When near-interface O_C in SiO2/4H-SiC (polar faces) (3.6 Å into the 4H-SiC from interface 2, the C face, (000-1), of 4H-SiC against SiO2, at a site bonded to 4 Si) is calculated with DFT-HSE06 (remark: one site in one model), the total spin magnetic moment (q = 0) is 0.00 Bohr magnetons, the length of the shortest bond formed by the O atom, with Si, charge state 0 is 1.806 Å and the net atomic charge on the O atom from IAO population analysis, charge state 0 is -0.79 e. We ran DFT-HSE06 on a-ZrO2/a-Al2O3 interface with a nearby oxygen vacancy (0.6 Å into the amorphous ZrO2 from interface 1, at a site bonded to 3 Zr) (remark: one site in one model) and found that its total spin magnetic moment (q = +1) is 1 Bohr magnetons, its shortest Zr-Zr distance across the vacancy in charge state +1 is 3.52 Å and its maximum on-site spin moment from Hirshfeld partitioning, on Zr, charge state +1 is 0.46 Bohr magnetons. When the O interstitial at SiO2/polar Al0.25Ga0.75N interfaces (2.4 Å into the Al0.25Ga0.75N from interface 2, the N face, (000-1), of Al0.25Ga0.75N against SiO2, bonded to 2 Al + 2 Ga at charge +2, bonded to 2 Al + 1 Ga at charge -2) is calculated with DFT-HSE06 (remark: one site in one model), the total spin magnetic moment (q = -1) is 1 Bohr magnetons, the length of the shortest bond formed by the O atom, with Al, charge state -1 is 1.735 Å, the net atomic charge on the O atom from IAO population analysis, charge state -1 is -0.81 e and the maximum on-site spin moment from Hirshfeld partitioning, on N, charge state -1 is 0.69 Bohr magnetons. We ran DFT-HSE06 on S on Si's site near the interface of pseudomorphic Si0.75Ge0.25 on Si(001) (2.1 Å into the Si0.75Ge0.25 from interface 1, at a site bonded to 4 Si) (remark: one site in one model) and found that its total spin magnetic moment (q = 0) is 0.00 Bohr magnetons, its length of the shortest bond formed by the S atom, with Si, charge state 0 is 2.406 Å and its net atomic charge on the S atom from IAO population analysis, charge state 0 is -0.18 e. When interstitial H near the interface of HfO2 on Ga-terminated GaAs(001) (0.7 Å into the amorphous HfO2 from interface 2, the lower cation-terminated (001) face of GaAs against HfO2, bonded to 1 O at charge +1, bonded to 1 O at charge -1) is calculated with DFT-HSE06 (remark: one site in one model; the H stays a proton, with its electrons on the stack's own atoms), the total spin magnetic moment (q = 0) is 1 Bohr magnetons, the length of the shortest bond formed by the H atom, with O, charge state 0 is 0.967 Å, the net atomic charge on the H atom from IAO population analysis, charge state 0 is 0.39 e and the maximum on-site spin moment from Hirshfeld partitioning, on Ga, charge state 0 is 0.24 Bohr magnetons. We ran DFT-HSE06 on Ga on Si's site near the interface of SiO2 on the polar faces of GaN (2.0 Å into the amorphous SiO2 from interface 1, the Ga face, (0001), of GaN against SiO2, at a site bonded to 4 O) (remark: one site in one model) and found that its total spin magnetic moment (q = -1) is 0.00 Bohr magnetons, its length of the shortest bond formed by the Ga atom, with O, charge state -1 is 1.791 Å and its net atomic charge on the Ga atom from IAO population analysis, charge state -1 is 1.16 e. When substitutional Pt on the P site in freestanding single-layer black phosphorus is calculated with DFT-HSE06 (remark: the same atoms are lower as another defect; such sites, shapes and spins missed their lab check), the total spin moment, charge state +1 is 0.0 Bohr magnetons, the shortest Pt–P bond length, charge state +1 is 2.33 Å, the net atomic charge of Pt from Bader analysis, charge state +1 is -0.23 e, the total spin moment, charge state 0 is 1 Bohr magnetons, the shortest Pt–P bond length, charge state 0 is 2.31 Å and the net atomic charge of Pt from Bader analysis, charge state 0 is -0.28 e. We ran DFT-HSE06 on N on O's site near the interface of amorphous HfO2 on amorphous InGa3Zn2O8 (0.1 Å into the amorphous InGa3Zn2O8 from interface 1, at a site bonded to 2 Hf + 1 In) (remark: one site in one model) and found that its total spin magnetic moment (q = 0) is 1 Bohr magnetons, its length of the shortest bond formed by the N atom, with Zn, charge state 0 is 1.950 Å, its net atomic charge on the N atom from IAO population analysis, charge state 0 is -0.87 e and its maximum on-site spin moment from Hirshfeld partitioning, on N, charge state 0 is 0.74 Bohr magnetons. When a V_Ge center in the near-interface region of SiO2-on-Si0.75Ge0.25(110) with Si0.75Ge0.25 strained in plane to Si (2.9 Å into the Si0.75Ge0.25 from interface 1, at a site bonded to 1 Ge + 3 Si) is calculated with DFT-HSE06 (remark: one site in one model), the total spin magnetic moment (q = 0) is 0.00 Bohr magnetons and the shortest distance between neighbouring atoms across the vacancy, Si-Ge, charge state 0 is 2.79 Å. When the Ga vacancy-2H complex in the near-interface region of Al2SiO5 on GaN(0001) (3.5 Å into the GaN from interface 1, the Ga face, (0001), of GaN against Al2SiO5) is calculated with DFT-HSE06 (remark: one site in one model), the total spin magnetic moment (q = +4) is 1 Bohr magnetons and the maximum on-site spin moment from Hirshfeld partitioning, on N, charge state +4 is 0.48 Bohr magnetons. When an N vacancy plus H close to the interface between Al2O3 and the (0001) face of GaN (4.1 Å into the GaN from interface 1, the Ga face, (0001), of GaN against Al2O3) is calculated with DFT-HSE06 (remark: one site in one model), the total spin magnetic moment (q = 0) is 0.00 Bohr magnetons, the length of the shortest bond formed by the H atom, with Ga, charge state 0 is 1.685 Å and the net atomic charge on the H atom from IAO population analysis, charge state 0 is -0.18 e. When an N vacancy near the interface of HfO2 on GaN(0001) (1.5 Å into the GaN from interface 1, the Ga face, (0001), of GaN against HfO2, at a site bonded to 4 Ga) is calculated with DFT-HSE06 (remark: one site in one model), the total spin magnetic moment (q = -2) is 1 Bohr magnetons, the shortest Ga-Ga distance across the vacancy in charge state -2 is 2.75 Å and the maximum on-site spin moment from Hirshfeld partitioning, on Ga, charge state -2 is 0.27 Bohr magnetons. We ran DFT-HSE06 on a Si dangling bond (backed by one Ge, one O and one Si) with B in place of the Si near the interface of SiO2 on Si0.5Ge0.5(001) strained to Si (0.7 Å into the Si0.5Ge0.5 from interface 2) (remark: one site in one model) and found that its total spin magnetic moment (q = 0) is 0.00 Bohr magnetons, its length of the shortest bond formed by the B atom, with O, charge state 0 is 1.338 Å and its net atomic charge on the B atom from IAO population analysis, charge state 0 is 0.08 e. We ran DFT-HSE06 on a 3H-decorated Si vacancy near the Si4O5N2/Si(001) interface (1.0 Å into the Si from interface 1) (remark: one site in one model) and found that its total spin magnetic moment (q = +2) is 1 Bohr magnetons and its maximum on-site spin moment from Hirshfeld partitioning, on Si, charge state +2 is 0.49 Bohr magnetons. We ran DFT-HSE06 on an O vacancy with added H near the interface of amorphous La2O3 on amorphous HfO2 (0.5 Å into the amorphous HfO2 from interface 1) (remark: one site in one model; the passivant doesn't stay bonded at the defect) and found that its total spin magnetic moment (q = +3) is 0.00 Bohr magnetons, its length of the shortest bond formed by the H atom, with O, charge state +3 is 1.007 Å and its net atomic charge on the H atom from IAO population analysis, charge state +3 is 0.35 e. When an individual B atom on a defect-free, free-standing trigonal prismatic (1H) WS2 monolayer (where it lands) is calculated with HSE06-D3(BJ) on r2SCAN+rVV10 geometries (remark: bonds of the sheet break open), the total magnetization is 1 Bohr magnetons and the calculated Γ–Γ electronic gap with 81 membrane atoms per supercell is 1.48 eV. When a nitrogen dangling bond with three Ga neighbours plus an added F atom, near the interface of Si3N4 grown on the polar faces of GaN (1.1 Å into the GaN from interface 2, the N face, (000-1), of GaN against Si3N4) is calculated with DFT-HSE06 (remark: one site in one model; the passivant doesn't stay bonded at the defect; the defect moves or rebonds away from this site; its depth differs with its charge), the total spin magnetic moment (q = -2) is 0.00 Bohr magnetons, the length of the shortest bond formed by the F atom, with Si, charge state -2 is 1.653 Å and the net atomic charge on the F atom from IAO population analysis, charge state -2 is -0.56 e. When an O vacancy with added H near the interface of amorphous La2O3 on amorphous SiO2 (6.0 Å into the amorphous SiO2 from interface 1) is calculated with DFT-HSE06 (remark: one site in one model), the total spin magnetic moment (q = +1) is 0.00 Bohr magnetons, the length of the shortest bond formed by the H atom, with Si, charge state +1 is 1.464 Å and the net atomic charge on the H atom from IAO population analysis, charge state +1 is -0.15 e. When an As vacancy near the Al2O3/In-terminated InAs(001) interface (2.0 Å into the InAs from interface 1, the upper cation-terminated (001) face of InAs against Al2O3, at a site bonded to 4 In) is calculated with DFT-HSE06 (remark: one site in one model; the defect moves or rebonds away from this site), the total spin magnetic moment (q = +2) is 1 Bohr magnetons, the shortest In-In distance across the vacancy in charge state +2 is 3.33 Å and the maximum on-site spin moment from Hirshfeld partitioning, on In, charge state +2 is 0.24 Bohr magnetons. When missing O atom with H added, near the boundary of amorphous HfO2 on amorphous SiO2 (5.5 Å into the amorphous HfO2 from interface 1) is calculated with DFT-HSE06 (remark: one site in one model), the total spin magnetic moment (q = +1) is 0.00 Bohr magnetons, the length of the shortest bond formed by the H atom, with Hf, charge state +1 is 2.004 Å and the net atomic charge on the H atom from IAO population analysis, charge state +1 is -0.29 e. We ran DFT-HSE06 on V_O + H near the interface of amorphous Al2O3 on beta-Ga2O3(-201) (3.3 Å into the β-Ga2O3 from interface 1) (remark: one site in one model) and found that its total spin magnetic moment (q = +1) is 0.00 Bohr magnetons, its length of the shortest bond formed by the H atom, with Ga, charge state +1 is 1.624 Å and its net atomic charge on the H atom from IAO population analysis, charge state +1 is -0.18 e. When an arsenic vacancy with F added, close to the interface between Al2O3 and Ga-terminated GaAs(001) (1.7 Å into the GaAs from interface 1, the upper cation-terminated (001) face of GaAs against Al2O3) is calculated with DFT-HSE06 (remark: one site in one model; its depth differs with its charge), the total spin magnetic moment (q = 0) is 0.00 Bohr magnetons, the length of the shortest bond formed by the F atom, with Ga, charge state 0 is 1.914 Å and the net atomic charge on the F atom from IAO population analysis, charge state 0 is -0.48 e.